Hf₂TiC₃ (space group P2/m), under biaxial strain of -1.2% in the (001) plane
functional: PBEsol
volume: 11 A^3/atom

MoWO₆ (space group P4mm), under biaxial strain of +1.2% in the (110) plane
functional: PBEsol
remark: doubtful: the cells may differ in a second way, such as a distortion that only some of them made, so their differences needn't come from the stated change
electron effective mass: 0.34 mₑ

ZrSn2S3Se3, sheet, on the lattice of TiSn2S3Se3
functional: r2SCAN
harmonic mean of the directional hole effective masses: 0.255 mₑ

CoAuSn₈ (space group C222)
functional: LAK
N(E) within ~0.2 eV of EF: 0.304 states/eV per atom

RuRh (space group Pm-3m)
functional: r2SCAN
DOS at EF: 1.487 states/eV per atom
avg. Fermi velocity vF: 4.523 10⁵ m/s
spin polarisation in the vicinity of the Fermi level: -30.51 %
largest local magnetic moment (spin contribution): 1.347 μ_B

SnGaSbS₄ (space group I-4m2)
functional: PBE
calculated energy band gap: 0.0 eV

In3Ga4AlP8 (space group Pm)
functional: PBE+D3
harmonic mean of the directional hole effective masses: 0.180 mₑ

NiPd (space group R-3m)
functional: WC
N(E) within ~0.2 eV of EF: 1.671 states/eV per atom
avg. Fermi velocity vF: 2.738 10⁵ m/s
spin polarisation in the vicinity of the Fermi level: -79.21 %
largest local magnetic moment (spin contribution): 0.816 μ_B